pristine (001) facet of m-HfO₂, F atom (in F5W; bonded to W, and to Hf of the surface; F-W 2.12 Å, F-surface Hf 2.10 Å) of reacted WF6 (split into F5OW (with O from the slab, on Hf) and F (on Hf)), coverage 0.95 × 10¹⁴ cm⁻² by r2SCAN+rVV10 (remark: the surface is metastable, as it has a lower form; other products may be lower) -> height relative to the topmost heavy atom of the surface before adsorption 0.7 angstrom
clean α-Al₂O₃(0001), Cl atom (in Cl4Mo; bonded to Mo, and to Al of the surface; Cl-Mo 2.55 Å, Cl-surface Al 2.23 Å) of the adsorbed product of the step MoCl5 → MoCl4* + Cl*, coverage 0.73 × 10¹⁴ cm⁻² by r2SCAN+rVV10 (remark: the product may have lower forms) -> height relative to the topmost heavy atom of the surface before adsorption 2.5 angstrom
amorphous SiO₂ surface at a coverage of 4.1 OH per nm², C atom (in a molecule with no bond to the surface; bonded to O and Ru; C-O 1.14 Å, C-Ru 1.93 Å; one of 2 alike) of intact adsorbed tricarbonyl(1,3-cyclohexadiene)ruthenium, coverage 0.69 × 10¹⁴ cm⁻² by r2SCAN+rVV10 (remark: one small patch, and a learned potential made the glass; the surface is metastable, as it has a lower form) -> height relative to the topmost heavy atom of the surface before adsorption 0.6 angstrom